Within HSE06 ΔSCF on r²SCAN+rVV10 geometries, an O atom (in CHO2; bonded to C, and to Hf of the surface; one of 2 alike) of reacted HCOOH (split into CHO2 (on Hf) and H (on O)) on non-crystalline HfO₂ carrying 6.7 fluorine atoms per nm² of surface (coverage 0.84 per nm²) (remark: its lab check passed, but had no case like this; one small patch, and a learned potential made the glass; the surface is metastable, as it has a lower form; other products may be lower) is found to have an O 1s core-level binding energy (CLBE, from the surface's pre-adsorption vacuum level, aligned to one measured peak) of 537.43 eV and a binding energy offset of the oxygen 1s photoemission peak from the substrate's own peak of 1.81 eV.